Calculations on Sr3Ge2As4 (C2/c) with DFT (r2SCAN) yield an E_form of -0.94 eV/atom. Calculations on CuScHf2N4 (copper scandium hafnium nitride) (Cmmm) with DFT (r2SCAN) yield an E_form of -1.45 eV/atom. With r²SCAN+rVV10, we obtain for Cs3Ga2BTe2S4 (C2/c) an E_form of -1.01 eV/atom. With DFT (r2SCAN), we obtain for Sr4Ti3GeO12 (R-3m) an E_form of -3.22 eV/atom. Calculations on fergusonite praseodymium niobate with DFT (r2SCAN) yield an E_form of -3.38 eV/atom. Calculations on KInB2N2 (P31m) with DFT (r2SCAN) yield an E_form of -0.92 eV/atom. Calculations on CuMnS2 (copper manganese sulfide) (Pnma) with DFT (r2SCAN) yield an E_form of -0.69 eV/atom. With r²SCAN+rVV10, we obtain for Ga2VO4(AsO4) (P3_221) an E_form of -2.00 eV/atom. With r²SCAN+rVV10, we obtain for GdAgHg4Cd6Te6Se6 (P1) an E_form of -0.51 eV/atom. Calculations on Zr2AlSi3 (zirconium aluminum silicide) (Amm2) with DFT (r2SCAN) yield an E_form of -0.65 eV/atom. With r²SCAN+U, we obtain for NiFeAs4O8 (P-4b2) an E_form of -1.39 eV/atom. With DFT (r2SCAN), we obtain for Th2ZrO6 (C2/c) an E_form of -3.96 eV/atom. With SCAN, we obtain for K4Ta2Se9 (potassium tantalum selenide) (Pc) an E_form of -1.02 eV/atom. With DFT (r2SCAN), we obtain for Sc4Hf3O12 (P1) an E_form of -3.81 eV/atom. With r²SCAN+rVV10, we obtain for P3N3F6 (Pnma) an E_form of -1.95 eV/atom. Calculations on SnO2 (C2/m) with hybrid DFT (HSE06) yield an E_form of -1.62 eV/atom. When SnO2 (tetragonal, P42/mnm) is measured, the formation enthalpy is -577.6 kJ/mol (298.15 K). With DFT (r2SCAN), we obtain for NaNi2SnTe2 (sodium nickel tin telluride) (P-6m2) an E_form of -0.44 eV/atom. With DFT (r2SCAN), we obtain for CaNiSb (Pnma) an E_form of -0.73 eV/atom. With DFT (r2SCAN), we obtain for Li2CdSiSe4 (P-42_1m) an E_form of -0.94 eV/atom. Calculations on Cs4Pr6OsI13 (cesium praseodymium osmium iodide) (C2/m) with r²SCAN+rVV10 yield an E_form of -1.55 eV/atom. With r²SCAN+rVV10, we obtain for Ba2Ge2BN (Imm2) an E_form of -0.94 eV/atom. Calculations on CsTiTa4Ru4Rh2Sb6 (P-3m1) with optB86b-vdW yield an E_form of -0.41 eV/atom. With r²SCAN+rVV10, we obtain for scandium vanadate (P2/c) an E_form of -3.16 eV/atom. Calculations on zinc nitrate (Pa-3) with hybrid DFT (HSE06) yield an E_form of -0.52 eV/atom. Measurements on it find a formation enthalpy of -115.12 kcal/mol (298 K). Calculations on Co2SiO4 (Fd-3m) with r²SCAN+U yield an E_form of -2.05 eV/atom. Measurements on Co2SiO4 (olivine, Pnma) find a formation enthalpy of -1406.7 kJ/mol (298.15 K). Calculations on Mo6HTe8 (R-3) with DFT (r2SCAN) yield an E_form of -0.30 eV/atom. With DFT (PBEsol), we obtain for Hf2Nb2C3As (P6_3/mmc) an E_form of -0.85 eV/atom. With DFT (r2SCAN), we obtain for ordered Ba0.5Sr1.5NBr (R-3m) an E_form of -1.48 eV/atom. Calculations on Mn8Si (manganese silicide) (Fmm2) with DFT (r2SCAN) yield an E_form of -0.07 eV/atom. Calculations on CsThIr3Ge3 (P4/nmm) with r²SCAN+rVV10 yield an E_form of -0.61 eV/atom. With r²SCAN+U, we obtain for Mg7Co2O9 (Cmmm) an E_form of -2.65 eV/atom. Calculations on NiAs-type titanium monotelluride (NSP calculation) with r²SCAN+rVV10 yield an E_form of -0.71 eV/atom.